Simulation summary

Calculations on bis(ethylcyclopentadienyl)ruthenium adsorbed on a full inhibitor layer of (tert-butyl)(dimethylamino)dimethylsilane (bound by SiMe2(tBu)(NMe2) + H* → SiC6H15* + C2H7N; 2.1 per nm²) on amorphous SiO2 with 4.1 OH/nm² (surface cell area 1.45 nm²) with r2SCAN+rVV10 (remark: one patch of a glass that a learned potential made; the slab has a lower form) yield a shortest H–O distance between the molecule and the surface (H in the molecule, O in the surface) of 2.53 Å, a height of the precursor Ru atom above the topmost heavy atom of the undisturbed layer of 0.5 Å and a net molecular charge in the adsorbed state (Bader partitioning) of 0.00 e.
Calculations on H2 adsorbed on TiN(111), with a full layer of O in the places of the next N, and H on one O in three, carrying the product of O-H* + Ru(EtCp)(NC4H4) → O-Ru(EtCp)* + pyrrole (surface cell area 0.93 nm²) with r2SCAN+rVV10 (remark: the precursor's own reaction is doubtful) yield a shortest H–O distance between the molecule and the surface (H in the molecule, O in the surface) of 2.49 Å and a net molecular charge in the adsorbed state (Bader partitioning) of 0.00 e.